Task: estimate the LAK on r2SCAN geometries result for a Zn atom (bonded to 3 O; to 4 O without the defect; 2.44 Å from the defect) at an O vacancy (charge +2; the missing O was bonded to 1 In, 1 Ga and 2 Zn; nearest metals In at 2.2 Å, Ga at 2.4 Å, Zn at 2.4 Å, Zn at 2.5 Å and In at 3.6 Å) in a-InGaZnO₄ model prepared by cooling at 270 K/ps (remark: such values missed their lab check; a learned potential made the glass).
Answer: ⁶⁷Zn C_Q 53.3 MHz